Simulation summary

Zn₂SnSiAs₄ (I-42m)
functional: r2SCAN+SOC
calculated band gap E_g: 0.30 eV

Al₂LaInSi (I4mm)
functional: HSE06
calculated band gap E_g: 0.00 eV